DFT results

| compound | symmetry | theory | ΔHf [eV per atom] |
|---|---|---|---|
| Be1 Ce1 La1 N3 | P2₁/m | r2SCAN | -1.45 |
| Ag2 Ba1 Ca2 In2 | R3̄m | r2SCAN | -0.38 |
| C1 Sc2 Si2 W2 | C2/m | r2SCAN | -0.52 |
| Cd3AsI3 | Pm | r²SCAN+rVV10 | -0.50 |
| Ni5 Pd1 Pt6 | Immm | r2SCAN | -0.11 |
| Nb3 Ru2 Ta1 | Cmmm | r2SCAN | -0.25 |
| TlAgNpS3 | Cmcm | r2SCAN | -1.15 |
| Bi1 Sn5 | P6/mmm | r2SCAN | 0.15 |
| Cs3 La2 Np1 Se6 | C2/m | r²SCAN+rVV10 | -2.00 |
| Mo1 Ta7 | Cmmm | r2SCAN | -0.05 |
| PtPaO5 | C2/c | r2SCAN | -2.07 |
| Ti2VPd | P42/mmc | r2SCAN | -0.29 |
| Ag1 F4 Rb3 | Pmn2₁ | r2SCAN | -2.41 |
| Br6 Mn1 Pd1 | C2/m | r²SCAN+U+rVV10 | -0.58 |
| Co2 Pt2 Rh3 | Cmmm | r2SCAN | -0.01 |
| Ca3 Eu1 O12 V4 | Pm | r²SCAN+U | -2.97 |